InGaZnO4 with an amorphous structure, O atom (bonded to 1 In and 2 Ga; 3.43 Å from the defect) at interstitial H (charge +1; as a hydroxyl; nearest metals Ga at 2.5 Å, Zn at 2.5 Å, Zn at 2.7 Å, Ga at 2.8 Å and Ga at 3.0 Å) by HSE06 on r2SCAN geometries (remark: such values missed their lab check; a learned potential made the glass; includes a lasting rearrangement of the glass) => quadrupole coupling C_Q of ¹⁷O 5.81 MHz